compound	system	theory	isotropic HFCC for ¹³C [MHz]	¹³C anisotropic hyperfine parameter b (A∥ = a + 2b) [MHz]	net spin within the atom's Voronoi cell [electrons]
3C-SiC	complex formed by C on the Si site and a N-for-C substitution, 3C polytype, charge 0, spin 1/2, about C3v symmetry, nucleus: C with 4 Si at 1.88 to 1.89 Å, 4.39 Å from the atom with the most spin, mean of 3 alike	PBEsol on HSE06 geometries	27.6	0.58	0.010
cubic diamond (C)	substitutional S impurity, charge +1, spin 1/2, about C3v symmetry, nucleus: C with 4 C at 1.53 to 1.55 Å, 3.9 Å from the atom with the most spin, mean of 6 alike	PBEsol on HSE06 geometries	7.71	0.51	0.005